First-principles data

According to DFT (PBEsol), LiZn5O3F5 (space group R3m) has an E_form of -1.98 eV per atom.
According to RPBE, PtSnSe (space group P213, cubic) (remark: doubtful: it includes the strain energy of another functional's geometry) has an E_form of -0.48 eV per atom.